Computed values

1. Sc2InAlO6 (R3), R3 chemical order, 54% hetero-pairs: SevenNet-l3i5 (machine-learned potential) total energy with respect to the R3 configuration with 46% unlike-atom pairs 1.656 meV/atom
2. Mg2AlNbO6 (R3), R3 order with 23% unlike pairs: WC (remark: doubtful: it includes the strain energy of another functional's geometry) total energy with respect to the R3 configuration with 46% unlike-atom pairs 21.78 meV/atom
3. CdZnSn2O6 (R3), R3 order with 50% unlike pairs: GGA-PBEsol total energy with respect to the R3 configuration with 46% unlike-atom pairs 47.83 meV/atom
4. Li2NbSbO6 (R3), R3 chemical order, 77% hetero-pairs: GGA-PBE (remark: doubtful: it includes the strain energy of another functional's geometry) total energy with respect to the R3 configuration with 46% unlike-atom pairs -13.74 meV/atom